Simulation summary

At the r²SCAN level, BaSrTi2O6(110) (space group I4mm) (BaSrO2-terminated, with Ti2O4 beneath and, on the other side, Ti2O4-terminated, with BaSrO2 beneath) shows an average surface formation energy of 1.16 J m⁻², a filled surface-state position with respect to the VB maximum of 0.87 eV and an average isotropic surface stress (positive = tensile) of 1.9 N/m.
At the r²SCAN with HSE06 band edges level, an O-for-P substitution in ordered Ga0.75Al0.25P (space group I-42m) (in the growth that favours it most) shows a defect formation energy ΔHD,q (q = +1, EF = EV) of 2.05 eV, a defect formation energy ΔHD,q (q = 0, EF = EV) of 3.42 eV and a defect formation energy ΔHD,q (q = -1, EF = EV) of 5.00 eV.